Computed values

With PET-OMat-S (machine-learned potential), we obtain for Au4Zn [R-3m] a volume of 17 Å³ per atom.